formula	space group	system	functional	remark	result
CdCN2	R-3m	-0.8% biaxial strain in the (0001) plane	DFT-r2SCAN	doubtful	harmonic mean of the directional hole effective masses 0.846 m₀
orthorhombic AlCuAgPt	Pmmm	-	EAM (force field)	doubtful: it relaxed to a cell whose proportions differ from the given one's by over 8%	compression modulus 142 GPa
rhombohedral GaZr₆N	R3̄	-	DFT-HSE06	-	density of states N(E) averaged over approximately E_F ± 0.2 eV 0.587 states/eV per atom
monoclinic AgCuY₂Se₄	Pm	-	MACE-MPA-0 (machine-learned potential)	-	compression modulus 57 GPa